crystal	space group	case	theory	computed direct band gap [eV]
SnGeSSe(11-20) surface	R3m	4.0 Å film	PBE0@PBE	2.724